Simulation summary

Cd1 Pb2 Se3 [P-3m1]
functional: r2SCAN
volume: 27.2 Å³/atom

WVC2 [R-3m]
functional: PBEsol
volume: 9.5 Å³/atom